First-principles data

PtCu3 in Pm-3m, neutral Pt vacancy, 32-atom cell by DFT-PBEsol -> mean outward shift of the defect site's first shell of neighbours -0.045 Å, largest shift of a host atom 0.045 Å
ZrMo2 Laves phase, neutral molybdenum antisite on the zirconium site (Mo_Zr), 24 atoms/cell by DFT-PBE -> mean outward shift of the defect site's first shell of neighbours -0.019 Å, largest shift of a host atom 0.022 Å
TaNb3Se8 in P3m1, neutral selenium-site vacancy (V_Se) (site 2 of 8), 36 atoms/cell by PBE+D3(BJ) -> mean outward shift of the defect site's first shell of neighbours 0.284 Å, largest shift of a host atom 0.638 Å
Ru2RhNiAl4 in Pmm2, neutral Ni-on-Al antisite (next to 6 Al, 2 Rh and 6 Ru), 32-atom cell by DFT (r2SCAN) -> mean outward shift of the defect site's first shell of neighbours -0.015 Å, largest shift of a host atom 0.036 Å
SnGeSSe in R3m, neutral selenium antisite on the sulfur site (Se_S), 28 atoms/cell by DFT (r2SCAN) -> mean outward shift of the defect site's first shell of neighbours 0.045 Å, largest shift of a host atom 0.079 Å
NbMoB4 in Pmmm, neutral boron-site vacancy (V_B) (site 1 of 2), 24 atoms/cell by DFT-PBEsol -> mean outward shift of the defect site's first shell of neighbours -0.002 Å, largest shift of a host atom 0.077 Å
MnO in R-3m, neutral Mn vacancy, 28-atom cell by DFT-PBE -> mean outward shift of the defect site's first shell of neighbours 0.258 Å, largest shift of a host atom 0.276 Å
Cs2LiInCl6 in Fm-3m, neutral Cs vacancy, 30-atom cell by DFT-PBEsol -> mean outward shift of the defect site's first shell of neighbours 0.034 Å, largest shift of a host atom 0.130 Å
MgZnSn2O6 in R3, neutral magnesium antisite on the zinc site (Mg_Zn), 40 atoms/cell by DFT-PBE -> mean outward shift of the defect site's first shell of neighbours -0.016 Å, largest shift of a host atom 0.032 Å
GeSi2O6 in C2, neutral oxygen-site vacancy (V_O) (site 1 of 3), 36 atoms/cell by DFT-PBEsol -> mean outward shift of the defect site's first shell of neighbours -0.282 Å, largest shift of a host atom 0.427 Å
A15 V3Si in Pm-3n, neutral V vacancy, 32-atom cell by DFT (r2SCAN) -> mean outward shift of the defect site's first shell of neighbours 0.011 Å, largest shift of a host atom 0.186 Å
Zn2SnGeO6 in R3, neutral germanium antisite on the zinc site (Ge_Zn) (site 1 of 2), 40 atoms/cell by DFT-PBE -> mean outward shift of the defect site's first shell of neighbours 0.150 Å, largest shift of a host atom 0.152 Å